DFT results

rhombohedral InGaO3 (R3c, #161), +3% biaxial strain in the (11-20) plane, other dimensions held by HSE06@PBE -> calculated direct gap Eg,dir 2.504 eV; vs experimental value: unstrained InGaO3 (β-Ga2O3 type, C2/m): band gap = 3.3 eV (approximate)
trigonal FeNi (P3m1, #156) by PBE -> ρ 8.389 g cm⁻³, average nearest-neighbor distance 2.502 Å, a-axis length 2.512 Å, c-axis length 12.45 Å, average distance from the Fe site to its 12 nearest neighbors 2.529 Å; vs experimental value: FeNi (tetrataenite, P4/mmm): density = 8.28 g/cm³